Computed values

Crystal  Functional  Remark  Result
a single In adatom at a B step (with a triangular microfacet) of Zn(0001)  transition-state theory on RPBE with r²SCAN+rVV10's prefactor  the same calculation in r2SCAN+rVV10 missed its lab check on barriers  jump rate per path over the step edge to the lower terrace at 25 °C 1.8e+09 s⁻¹; jump rate per path over the step edge to the lower terrace at 100 °C 6.1e+09 s⁻¹; jump rate per path over the step edge to the lower terrace at 250 °C 2.4e+10 s⁻¹
isolated Ti adatom at the B-type step (triangular microfacet) on Os(0001)  transition-state theory on PBEsol with r²SCAN+rVV10's prefactor  the same calculation in r2SCAN+rVV10 missed its lab check on barriers  jump rate per path over the step edge to the lower terrace at 25 °C 0.037 s⁻¹; jump rate per path over the step edge to the lower terrace at 100 °C 25 s⁻¹; jump rate per path over the step edge to the lower terrace at 250 °C 42000 s⁻¹; jump rate per path over the step edge to the lower terrace at 400 °C 2.6e+06 s⁻¹